Task: estimate the LDA result for Ba4O12Pb3Zr (space group Im-3m, No. 229).
Answer: V/N 15.1 Å3/atom